DFT results

formula, symmetry, case, functional, Bader charge on Be at the saddle point [e], Be magnetic moment at the saddle point [Bohr magnetons], defect relaxation volume in the saddle-point configuration [Å^3], shortest Be-Mo interatomic distance at the saddle point [angstrom], shortest Be-P interatomic distance at the saddle point [angstrom]
MoP, P-6m2, "Be migration by the vacancy mechanism, on P's site, paired with a vacancy of P", DFT-r2SCAN, 1.10, 0, -6.1, 2.46, 3.14